First-principles data

PBE run on ordered Hf0.5Ti0.5Si (P21/m), substitutional Sc on the Hf site (Sc_Hf), doped with 25% scandium, biaxially strained by -0.8% in the ordered crystal's own (001) plane finished: density of states within about 0.4 eV of the Fermi level = 0.401 states/eV per atom
RPBE run on TiMoS2Se2 (P3m1), neutral native Mo interstitial (Mo_i), 24 atoms/cell finished: density of states within about 0.4 eV of the Fermi level = 0.527 states/eV per atom
PBEsol run on VNiSi (F-43m), neutral Ni-on-Si antisite (Ni_Si), 24 atoms/cell (remark: doubtful) finished: density of states within about 0.4 eV of the Fermi level = 0.767 states/eV per atom, spin polarisation near the Fermi level = 34.16 %
PBEsol run on Li3Au (Fm-3m), neutral Au-on-Li antisite (Au_Li) (next to 4 Au and 4 Li), 32 atoms/cell finished: density of states within about 0.4 eV of the Fermi level = 0.325 states/eV per atom